{"formula": "In2BAl2Sb5", "sg": "Imm2, #44", "xc": "PET-OMat-S (machine-learned potential)", "elastic Debye temperature θ_D [K]": 244.4}
{"formula": "MoHf2", "sg": "Cmcm, #63", "xc": "PBEsol", "elastic Debye temperature θ_D [K]": 237.7}